Compound	Space group	Case	Theory	Remark	Result
ferroelectric orthorhombic hafnium oxide	-	defect pair of a lanthanum-on-hafnium substitution and a hydrogen interstitial defect (La_{Hf}–H_{i}), charge 0, C1 symmetry, atom: the defect's H, with 1 O, 2 Hf and 1 La as neighbours	r²SCAN	-	single-atom spring constant k_max along the stiffest direction with all other atoms clamped 45.0 eV/Å²; self-force constant along the middle principal axis with the rest of the lattice frozen 3.18 eV/Å²; on-site force constant along the softest direction (all other atoms fixed) 1.62 eV/Å²; harmonic zero-point energy difference (H minus D) 90 meV
zinc-blende indium phosphide	-	defect pair of a magnesium-on-indium substitution and a nitrogen-on-phosphorus substitution (Mg_{In}–N_{P}), charge -1, C3v symmetry, atom: the defect's N, with 1 Mg and 3 In as neighbours	r²SCAN	-	single-atom spring constant k_max along the stiffest direction with all other atoms clamped 10.0 eV/Å²; self-force constant along the middle principal axis with the rest of the lattice frozen 10.0 eV/Å²; on-site force constant along the softest direction (all other atoms fixed) 9.36 eV/Å²
alpha-germanium	-	defect pair of a fluorine interstitial defect and a fluorine interstitial defect (F_{i}–F_{i}), at the measured lattice, charge 0, C2h symmetry, atom: the other of the defect's two F, with 2 Ge and 1 F as neighbours	r²SCAN	the cell may be too small	single-atom spring constant k_max along the stiffest direction with all other atoms clamped 7.94 eV/Å²; self-force constant along the middle principal axis with the rest of the lattice frozen 7.68 eV/Å²; on-site force constant along the softest direction (all other atoms fixed) 1.02 eV/Å²
hexagonal gallium nitride	-	defect pair of an aluminum-on-gallium substitution and a boron-on-gallium substitution (Al_{Ga}–B_{Ga}), charge +1, Cs symmetry, atom: the defect's B, with 3 N as neighbours	r²SCAN	further local modes may be missing	single-atom spring constant k_max along the stiffest direction with all other atoms clamped 25.8 eV/Å²; self-force constant along the middle principal axis with the rest of the lattice frozen 25.0 eV/Å²; on-site force constant along the softest direction (all other atoms fixed) 14.8 eV/Å²
hexagonal lanthanum oxide	P-3m1	defect pair of an aluminum-on-lanthanum substitution and a hydrogen interstitial defect (Al_{La}–H_{i}), charge -1, Cs symmetry, atom: the defect's Al, with 4 O as neighbours	r²SCAN	-	single-atom spring constant k_max along the stiffest direction with all other atoms clamped 26.7 eV/Å²; self-force constant along the middle principal axis with the rest of the lattice frozen 26.3 eV/Å²; on-site force constant along the softest direction (all other atoms fixed) 19.7 eV/Å²
rutile SnO2	P42/mnm	Ga on Sn's site next to interstitial H, charge 0, Cs symmetry, atom: the defect's H, with 1 O as neighbours	r²SCAN	-	single-atom spring constant k_max along the stiffest direction with all other atoms clamped 41.5 eV/Å²; self-force constant along the middle principal axis with the rest of the lattice frozen 4.09 eV/Å²; on-site force constant along the softest direction (all other atoms fixed) 2.61 eV/Å²; harmonic zero-point energy difference (H minus D) 93 meV
4H-SiC	P63mc	Cl on C's site next to Ga on Si's site, 4H polytype, charge -1, C1 but nearly Cs symmetry, atom: the defect's Cl, with 3 Si and 1 Ga as neighbours	r²SCAN	-	single-atom spring constant k_max along the stiffest direction with all other atoms clamped 13.6 eV/Å²; self-force constant along the middle principal axis with the rest of the lattice frozen 10.9 eV/Å²; on-site force constant along the softest direction (all other atoms fixed) 7.32 eV/Å²
wurtzite AlN	P63mc	Ca on Al's site next to Si on Al's site, charge 0, C1 symmetry, atom: the defect's Si, with 4 N as neighbours	r²SCAN	-	single-atom spring constant k_max along the stiffest direction with all other atoms clamped 37.6 eV/Å²; self-force constant along the middle principal axis with the rest of the lattice frozen 30.6 eV/Å²; on-site force constant along the softest direction (all other atoms fixed) 28.1 eV/Å²
molybdenite (molybdenum disulfide)	P6_3/mmc	defect pair of a carbon-on-sulfur substitution and a rhenium-on-molybdenum substitution (C_{S}–Re_{Mo}), 2H polytype, at the measured lattice, charge 0, Cs symmetry, atom: the defect's C, with 1 Re and 2 Mo as neighbours	r²SCAN	-	single-atom spring constant k_max along the stiffest direction with all other atoms clamped 15.2 eV/Å²; self-force constant along the middle principal axis with the rest of the lattice frozen 15.0 eV/Å²; on-site force constant along the softest direction (all other atoms fixed) 14.0 eV/Å²
theta-alumina	-	defect pair of a nitrogen-on-oxygen substitution and a silicon-on-aluminum substitution (N_{O}–Si_{Al}), charge +1, at a 3-fold site of O, C1 symmetry, atom: the defect's Si, with 3 O and 1 N as neighbours	r²SCAN	-	single-atom spring constant k_max along the stiffest direction with all other atoms clamped 45.3 eV/Å²; self-force constant along the middle principal axis with the rest of the lattice frozen 42.8 eV/Å²; on-site force constant along the softest direction (all other atoms fixed) 36.0 eV/Å²
ZrSiO4	I41/amd	Al on Si's site next to P on Si's site, charge 0, Cs symmetry, atom: the defect's P, with 4 O as neighbours	r²SCAN	-	single-atom spring constant k_max along the stiffest direction with all other atoms clamped 73.9 eV/Å²; self-force constant along the middle principal axis with the rest of the lattice frozen 57.7 eV/Å²; on-site force constant along the softest direction (all other atoms fixed) 55.9 eV/Å²
HZO	Pc	defect pair of a nitrogen-on-oxygen substitution and an yttrium-on-hafnium substitution (N_{O}–Y_{Hf}), polar orthorhombic phase, Hf and Zr in alternate (001) planes, charge 0, at a 3-fold site of O, C1 symmetry, atom: the defect's N, with 1 O, 2 Zr, 1 Y and 1 Hf as neighbours	r²SCAN	-	single-atom spring constant k_max along the stiffest direction with all other atoms clamped 25.3 eV/Å²; self-force constant along the middle principal axis with the rest of the lattice frozen 13.2 eV/Å²; on-site force constant along the softest direction (all other atoms fixed) 8.97 eV/Å²